First-principles data

ScHfSnC (space group P63mc), 119Sn Mössbauer spectrum; r2SCAN; δ(Sn) relative to CaSnO3 or SnO2 2.12 mm/s; Mössbauer quadrupole splitting of tin 2.76 mm/s; electric field gradient V_zz at Sn -33.3 ×10²¹ V/m²; EFG asymmetry (Sn) 0.00
Y6MgIn (space group P4/mmm); r2SCAN (remark: metallic, and in good metals electrons carry most of the heat); B/G 1.73; longitudinal sound velocity 4.05 km/s; sound velocity v_T (shear mode) 2.31 km/s; mean acoustic wave velocity 2.57 km/s; characteristic Debye temperature Θ 246 K; amorphous limit of the lattice thermal conductivity 0.50 W/(m·K)
TiVFe (space group Cmcm); r2SCAN; number of electrons in occupied 3d states per Ti atom 3.0; occupied Ti 3d band center relative to the Fermi level -1.71 eV; number of electrons in occupied 3d states per V atom 3.9; occupied V 3d band center relative to the Fermi level -1.69 eV; number of electrons in occupied 3d states per Fe atom 6.9; occupied Fe 3d band center relative to the Fermi level -2.14 eV
K2BaPaTe4 (space group P2/m); r2SCAN+rVV10; largest spin magnetic moment in an atom-centered sphere 1.06 μ_B
NaAcOCl2 (space group P4/nmm); r2SCAN; number of electrons in occupied 3p states per Cl atom 5.6; occupied Cl 3p band center relative to the valence band maximum -1.67 eV
Ba2Sc2O5 (space group P4/mmm); r2SCAN shifted to the HSE06 gap; zero-frequency electronic refractive index 1.97; high-frequency dielectric constant ε_∞ 3.90; index of refraction n for 589 nm light 2.02; long-wavelength birefringence 0.002; double refraction for 589 nm light 0.001; Abbe's number 33
Ba3MnMo2O9 (space group C2); r2SCAN+U; number of electrons in occupied 2p states per O atom 5.0; occupied O 2p band center relative to the valence band maximum -3.82 eV
ordered Mg0.5Zn1.5Cu (space group P63/mmc); r2SCAN; reflectance at 450 nm 75 %; reflectance at 550 nm 68 %; reflectance at 633 nm 70 %; reflectance at 650 nm 71 %